Computed values

Task: estimate the PBE+D3(BJ) result for WTiO4 (P-6m2).
Answer: mass density 7.178 g/cc, mean nearest-neighbour distance 2.021 Å, unit cell dimension a 2.846 Å, c lattice constant 9.756 Å and mean distance d_avg of the 6 nearest atoms from the Ti site 1.994 Å

Q: What does LDA give for NbAs (I41md)?
A: The isotropic shear modulus μ (Hill approximation) is 89.34 GPa, the Hill Young's modulus EH is 230.8 GPa, the elastic constant C11 is 299.5 GPa, the elastic constant C12 is 157.6 GPa, the elastic constant C13 is 130.3 GPa and the elastic constant C33 is 242.9 GPa.

Task: estimate the r2SCAN result for Co2Au (P63/mmc) (at 6 GPa).
Answer: theoretical band gap 0.0 eV

Task: estimate the PBEsol result for Co2Ni3Si10 (I4/mmm).
Answer: DOS near EF (about ±0.4 eV) 0.206 states/eV per atom, isotropic shear modulus μ (Hill approximation) 77.86 GPa, Hill Young's modulus EH 203.6 GPa, elastic constant C11 295.7 GPa, elastic constant C12 85.57 GPa and elastic constant C13 145.2 GPa

Task: estimate the r2SCAN result for Hf2PtNiGe2 (P-4m2).
Answer: minimum optical phonon frequency ω_min at the Γ point (imaginary modes negative) 108.8 cm^-1

Task: estimate the PBE result for GeSi3O8 (C2) (at 9 GPa).
Answer: theoretical lowest direct band-gap energy E_dir 4.866 eV

Q: What does PBE give for Mg3Zn2O5 (R-3m) (at 8 GPa)?
A: The unit cell dimension a is 2.984 Å, the c lattice constant is 36.53 Å, the mass density is 5.017 g/cc, the mean nearest-neighbour distance is 2.102 Å, the shortest Mg–neighbor distance in the first coordination shell is 2.085 Å and the longest center-to-vertex distance in the Mg coordination polyhedron is 2.103 Å.

Task: estimate the PBEsol result for GaAl3O6 (Cm) (uniaxial strain ε = +1.6% along [001]).
Answer: average electron effective mass 0.35 m0

Q: What does HSE06@PBE give for bixbyite Al2O3 (Ia-3)?
A: The theoretical band gap is 7.0 eV.
Measurements on Al2O3 (phase not stated) find a band gap of 8.8 eV (approximate).

Task: estimate the PBEsol result for calcium chloride (CaCl2) (Fm-3m) (+3.38% [110]/[001] shear strain).
Answer: mean nearest-neighbour distance 2.834 Å, shortest Cl–neighbor distance in the first coordination shell 2.834 Å and longest center-to-vertex distance in the Cl coordination polyhedron 2.904 Å

Task: estimate the PET-OMat-S+D3(BJ) (machine-learned potential) result for Hf2N2ClBr (Pmm2) (remark: without LO-TO splitting).
Answer: highest Γ-point phonon frequency 681 cm^-1

Task: estimate the MACE-MPA-0 (machine-learned potential) result for LiAg2 (Fd-3m) (remark: without LO-TO splitting).
Answer: highest Γ-point phonon frequency 222 cm^-1

Q: What does PBE give for Al5PAs2Sb2 (R3m) (in the Ga5PAs2Sb2 lattice)?
A: The theoretical lowest direct band-gap energy E_dir is 0.516 eV.

Q: What does GW (G0W0@PBE) give for HfZrS4 (P2/m) (+6.75% [010]/[100] shear strain)?
A: The theoretical lowest direct band-gap energy E_dir is 1.714 eV.

Q: What does r2SCAN+D4 give for InAlS3 (Cm)?
A: The theoretical band gap is 1.4 eV.

Q: What does r2SCAN give for Ta2NbN3 (P-6)?
A: The enthalpy of formation is -1.4 eV atom⁻¹.

Q: What does PBE+U give for Gd5Ge2Sb2 (Cmce)?
A: The net magnetic moment μ is 4.2 Bohr magnetons per atom.

Q: What does EAM (force field) give for FeCo2Ni3 (P2/m) ((001) biaxial strain, ε = +0.5%)?
A: The E(ε) − E(0) is 0.667 meV atom⁻¹ and the half-trace of the in-plane stress tensor (compression negative) is 1.738 GPa.

Task: estimate the GFN1-xTB (tight binding) result for Si2C3 (I-4m2).
Answer: mean atomic volume 10 Å³ per atom

Task: estimate the TPSS result for Ta3SbO10 (Pm) (uniaxial strain ε = +1.6% along [100]) (remark: doubtful).
Answer: directional harmonic mean hole mass ⟨1/mh*⟩⁻¹ 5.165 m0

Q: What does LAK give for NbTiO4 (Cmmm) (remark: doubtful: it includes the strain energy of another functional's geometry)?
A: The enthalpy of formation is -3.0 eV atom⁻¹.

Q: What does PBE give for PbHgS2 (I4/mcm)?
A: The mass density is 8.320 g/cc, the mean nearest-neighbour distance is 2.769 Å, the unit cell dimension a is 7.317 Å, the c lattice constant is 7.038 Å and the mean distance d_avg of the 4 nearest atoms from the Hg site is 2.628 Å.

Task: estimate the PBEsol result for Ta3V7Si6 (P-62m) (on the lattice of Ta3V7Ge6).
Answer: theoretical band gap 0.0 eV

Task: estimate the HSE06@PBE result for InNO4 (P3221).
Answer: theoretical band gap 3.4 eV